Computed values

Cd₂Zn₂SeS₃ [P1, no. 1] by OFR2 -> hole effective mass (harmonic mean over directions) 0.394 m0